O vacancy in amorphous Ga–Zn–O with a cation ratio Ga:Zn of 1:2, site-averaged value by HSE06 + transition-state theory with r²SCAN prefactors (remark: a learned potential made the glass; not checked against measurements) → log10 of the lowest-barrier hop's rate per second (charge +2, the vacancy moves, at 100 °C) 3.0, log10 of the lowest-barrier hop's rate per second (charge +2, the vacancy moves, at 250 °C) 5.9, log10 of the lowest-barrier hop's rate per second (charge +2, the vacancy moves, at 400 °C) 7.6
O vacancy holding two H in amorphous InGaZnO₄ (cooled at 3 K/ps), site-averaged value by HISS + transition-state theory with r²SCAN prefactors (remark: a learned potential made the glass; not checked against measurements; in r2SCAN it would probably ionise first at some sites) → log10 of the lowest-barrier hop's rate per second (charge 0, from two H on metals to one H on metal and a hydroxyl, at 100 °C) -6.9, log10 of the lowest-barrier hop's rate per second (charge 0, from two H on metals to one H on metal and a hydroxyl, at 250 °C) -1.3, log10 of the lowest-barrier hop's rate per second (charge 0, from two H on metals to one H on metal and a hydroxyl, at 400 °C) 1.9